r2SCAN0+SOC run on Ga2AlB2P5 in R3m, no. 160, on the lattice of Ga2AlB2As5 finished: calculated Eg = 2.3 eV
DFT-LDA run on antifluorite Mg2Ge in Fm-3m, no. 225 finished: volume = 21 Å³/atom
DFT (PBEsol) run on Ca4Pt in Pm-3m, no. 221 finished: E_form = -0.4 eV/atom
HSE06+BSE run on AuBO2 in C2/c, no. 15 finished: n(589 nm) with excitonic effects = 2.208
r2SCANh run on AgScSe2 in I-42d, no. 122, on the lattice of AgInSe2 finished: calculated Eg = 2.6 eV
HSE06 hybrid DFT run on TiVW2N2 in Imm2, no. 44 finished: density of states within about 0.2 eV of the Fermi energy = 0.367 states/eV per atom
r2SCAN meta-GGA run on La2IrTe in R-3m, no. 166 finished: density of states within about 0.2 eV of the Fermi energy = 0.648 states/eV per atom, Fermi velocity averaged over the Fermi surface = 4.151 10⁵ m/s
DFT-LDA run on ZrSn3S7Se in P3m1 finished: volume = 22 Å³/atom